Computed values

hydroxylated m-HfO2(-111) with terminal and bridging OH coverages of 2.3 and 2.3 nm⁻², O atom (in C9H24HfN3O3; bonded to H and O; donating an H bond to O) of the adsorbed product of the step O-Hf(NEtMe)3* + O3 → O-Hf(NEtMe)2(NMeCHMe-OOOH)* (earlier: Hf(NEtMe)4 binds at O-H and loses NEtMe as HNEtMe), coverage 0.76 × 10¹⁴ cm⁻² by r2SCAN on r2SCAN+rVV10 geometries (remark: the product may have lower forms) -> Bader charge of O (ground state) -0.57 e
HfO4Zr (No. 7), Vac(O)-Mg(Hf) complex, polar orthorhombic polymorph, (001) planes occupied alternately by hafnium and zirconium, defect of net charge -2 at the oxygen position 2.13 to 2.25 Å from 2 Hf and 2.13 to 2.26 Å from 2 Zr by DFT-r2SCAN (remark: the vacancy's electrons may be shared out unevenly) -> Bader charge of O (one atom 3.1 Å from the defect's centre) -1.33 e, Bader charge of O (one atom 3.2 Å from the defect's centre) -1.34 e, Bader charge of O (one atom 3.3 Å from the defect's centre) -1.36 e, Bader charge of O (one atom 3.5 Å from the defect's centre) -1.32 e, Bader charge of O (one atom 3.7 Å from the defect's centre) -1.35 e, Bader charge of O (one atom 4.3 Å from the defect's centre) -1.33 e
bare, unpassivated (-111) surface of the monoclinic polymorph of ZrO2, surface O atom (bonded to 3 Zr, and to Si of the adsorbate; 0.2 Å below the adsorbate-free surface's top heavy atom) beside reacted Si2Cl6 (split into Cl4Si2 (on O and Zr) and 2 × Cl (on Zr)), coverage 0.75 × 10¹⁴ cm⁻² by r2SCAN on r2SCAN+rVV10 geometries (remark: other products may be lower) -> Bader charge of O (ground state) -1.55 e, Bader charge of O (with the core hole, counting its charge) -0.93 e
cubic Y2O3 (Ia-3), N on O's site next to interstitial H, charge 0 by DFT-r2SCAN -> Bader charge of O (one atom 3.1 Å from the defect's centre) -1.47 e, Bader charge of O (one atom 3.3 Å from the defect's centre) -1.46 e, Bader charge of O (mean over 2 atoms 3.4 Å from the defect's centre) -1.46 e, Bader charge of Y (one atom 3.5 Å from the defect's centre) 2.19 e, Bader charge of Y (one atom 3.6 Å from the defect's centre) 2.21 e, Bader charge of Y (one atom 3.7 Å from the defect's centre) 2.20 e
alpha-quartz O2Si, Ge(Si)-As(Si) complex, in the q = +1 charge state by DFT-r2SCAN -> Bader charge of O (one atom 2.9 Å from the defect's centre, the higher in value of 2 sorts there) -1.33 e, Bader charge of Si (mean over 2 atoms 3.5 Å from the defect's centre) 3.26 e, Bader charge of Si (one atom 3.8 Å from the defect's centre) 3.25 e, Bader charge of Si (one atom 3.9 Å from the defect's centre) 3.25 e, Bader charge of Si (one atom 4.2 Å from the defect's centre) 3.25 e, Bader charge of Si (one atom 4.4 Å from the defect's centre) 3.25 e
monoclinic ZrO2(010) slab contacted on both sides by TiN(001), with a surplus of 5.5 O atoms nm⁻², O atom (bonded to 2 Ti at 1.93 to 2.07 Å and 1 Zr at 2.13 Å; 2.0 Å into the monoclinic ZrO2(010) from the electrode's outer plane) in a stack by DFT-r2SCAN (remark: one small model of the interface) -> Bader charge of O (ground state) -1.22 e, gain of electrons on the atom with a core hole (in the bands within about 1 eV of the Fermi level) 0.00
CdTe (No. 216), O substituting for Te at the (111) coherent twin boundary, rotation-type twin, total supercell charge 0 by DFT-r2SCAN -> Bader charge of O (on the site nearest the fault plane) -1.20 e, distance from O to its nearest atom (on the site nearest the fault plane) 2.282 Å, Bader charge of O (far from the fault) -1.19 e, distance from O to its nearest atom (far from the fault) 2.279 Å, relaxation volume (far from the fault) -53.2 Å³
Ir(111) with one fcc-bound O atom per four top-layer Ir atoms (2×2 periodicity), O atom (in C4O4W; bonded to C; O-C 1.15 Å; one of 3 alike) of reacted W(CO)6 (split into C4O4W (on Ir and O) and 2 × CO (on Ir)), coverage 0.98 × 10¹⁴ cm⁻² by r2SCAN on r2SCAN+rVV10 geometries (remark: other products may be lower) -> Bader charge of O (ground state) -1.11 e, Bader charge of O (with the core hole, counting its charge) -0.72 e, adsorbate's gain of Bader electrons with the core hole (which overstates the charge transfer) 0.90, range of the initial-state O 1s shifts over the like atoms (highest less lowest) 0.35 eV